Formula & Symmetry & Case & Method & Remark & Result \\
\hline
sapphire (aluminium oxide) & - & Ruᵢ center, charge +3, spin 1/2, about C1 symmetry, nucleus: O with 4 Al at 1.88 to 2.17 Å and 1 Ru at 2.05 Å, 2.05 Å from the atom with the most spin & r²SCAN on HSE06 geometries & in a test radical the isotropic part was over 25% off the all-electron value & isotropic ¹⁷O hyperfine coupling a -3.27 MHz; axial ¹⁷O hyperfine coupling b (A∥ = a + 2b) -4.97 MHz \\
monoclinic zirconium oxide & - & F_O-Sr_Zr complex, charge 0, spin 1/2, on the O site with 3 Zr at a mean 2.09 Å, about C1 symmetry, nucleus: O with 2 Zr at 2.05 to 2.12 Å, 1 O at 2.09 Å and 1 Sr at 2.38 Å, with the most spin & HSE06 & this charge is never the stable one & isotropic ¹⁷O hyperfine coupling a -55.3 MHz; axial ¹⁷O hyperfine coupling b (A∥ = a + 2b) -90.2 MHz; quadrupole coupling eQVzz/h of ¹⁷O -9.14 MHz; field-gradient asymmetry η 0.26; net spin on the atom (in its Voronoi cell) 0.558 electrons; net s spin on the atom (in its PAW sphere) 0.011 electrons \\
monoclinic hafnium dioxide & P2₁/c & Ca_Hf-N_O complex, charge +2, spin 1/2, on the O site with 3 Hf at a mean 2.08 Å, about C1 symmetry, nucleus: O with 1 N at 1.36 Å, 2 Hf at 2.12 to 2.40 Å and 1 Ca at 2.29 Å, 1.36 Å from the atom with the most spin & DD-PBE0 on HSE06 geometries & - & isotropic ¹⁷O hyperfine coupling a -12.8 MHz; axial ¹⁷O hyperfine coupling b (A∥ = a + 2b) -22.8 MHz; quadrupole coupling eQVzz/h of ¹⁷O -11.1 MHz; net spin on the atom (in its Voronoi cell) 0.121 electrons \\